First-principles data

Crystal  Case  Theory  Remark  Shift in Fe 2p3/2 core ionisation energy relative to iron attached to 5 C in Fe(CO)5 gas [eV]
α-Al2O3 (0001) (hydroxylated, bridging OH: 15.3 nm⁻²)  Fe atom (in C4FeO4; bonded to 4 C, and to O of the surface) of the adsorbed product of the step Fe(CO)5 → Fe(CO)4* + CO, surface coverage 0.73 nm⁻²  HSE06 ΔSCF on r2SCAN+rVV10 geometries  not checked against measurements; the product may have lower forms; less sure, as electrons probably drifted into a level that the hole pulls down; less sure for a transition metal in a compound  -2.59